| crystal | system | method | remark | stable charge across the gap of 4H-SiC [e] |
|---|---|---|---|---|
| oxygen vacancy close to the interface between SiO2 and the polar faces of 4H-SiC (model 3) | 0.8 Å into the amorphous SiO2 from interface 1, the Si face, (0001), of 4H-SiC against SiO2 | TASK | one site in one model; shallow levels aren't counted | 0.00 |